Computed values

- trigonal Ca₂Ag₆Zn intermetallic (P3̄m1), (101̄0) slab, 10.1 Å thick: MGGAC work function 3.29 eV
- Cu3Au-type CrPt₃, (111) slab, 4.5 Å thick: PBEsol work function 5.45 eV
- monoclinic Cu₂I₃ (copper iodide) (Cc), (010) slab, 12.3 Å thick: PBEsol work function 5.62 eV
- rhombohedral BaPdZn₂ intermetallic (R3m), (112̄0) slab, 6.6 Å thick: r2SCAN work function 2.86 eV